DFT results

Compound & Space group & Method & Calculated band gap [eV] & observed \\
\hline
tetragonal Fe$_2$YGeSi & I4mm & DFT-HSE06 & 0.00 & - \\
orthorhombic BN (boron nitride) & Fmm2 & rVV10 & 3.41 & BN (hexagonal, P63/mmc): band gap 5.95 eV \\